Within r2SCAN meta-GGA, ordered Cd$_{0.6}$Hg$_{0.4}$Te (space group R3m) is found to have a lowest optical-branch frequency at the BZ center (negative for an imaginary mode) of 17.47 1/cm.
YMnSi (space group P4/nmm) (on the lattice of LaMnSi) was studied in r2SCAN+D3(BJ), where its lowest optical-branch frequency at the BZ center (negative for an imaginary mode) equals 72.12 1/cm.
Within r2SCAN meta-GGA, Mo2 Ti3 (space group R-3m) ((0001) plane strained biaxially by +2%, remaining dimensions unchanged) is found to have a lowest optical-branch frequency at the BZ center (negative for an imaginary mode) of 144.7 1/cm.
ordered CdCuS$_{1.75}$Se$_{0.25}$ (space group P3m1) was studied in GGA-PBEsol, where its lowest optical-branch frequency at the BZ center (negative for an imaginary mode) equals 17.19 1/cm.
Within GGA-PBEsol, Al2 As1 O8 P1 (space group Cmmm) is found to have a lowest optical-branch frequency at the BZ center (negative for an imaginary mode) of 176.7 1/cm, an average ε$_{∞}$ of 3.824 and an orientationally averaged refractive index in the long-wavelength limit of 1.956.
As2 Bi1 H3 Sr3 Zn3 (space group R3) was studied in PET-OMat-S (machine-learned potential), where its lowest optical-branch frequency at the BZ center (negative for an imaginary mode) equals 58.61 1/cm.
Within GGA-PBEsol, O6 Pd2 Zr1 (space group P-31m) (-1% strain applied along the [1-100] axis) is found to have a lowest optical-branch frequency at the BZ center (negative for an imaginary mode) of 194.8 1/cm.
Hf4PtPd (space group P4/mmm) (+2.4% uniaxial strain along [001]) was studied in GGA-PBEsol, where its lowest optical-branch frequency at the BZ center (negative for an imaginary mode) equals 61.86 1/cm.
Within r2SCAN meta-GGA, Lu1 O2 (space group P-1) is found to have a lowest optical-branch frequency at the BZ center (negative for an imaginary mode) of 64.61 1/cm.
Cs1 O4 Os1 Rb1 (space group I-4) was studied in HSE06 hybrid DFT, where its lowest optical-branch frequency at the BZ center (negative for an imaginary mode) equals 53.06 1/cm.
CsK2TlCl4 (space group P2/m) was studied in r2SCAN+D4, where its lowest optical-branch frequency at the BZ center (negative for an imaginary mode) equals 31.54 1/cm, its average ε$_{∞}$ equals 2.655 and its orientationally averaged refractive index in the long-wavelength limit equals 1.629.
Cu1 Hf3 Ru2 (space group P4/mmm) was studied in GGA-PBEsol, where its lowest optical-branch frequency at the BZ center (negative for an imaginary mode) equals 69.07 1/cm.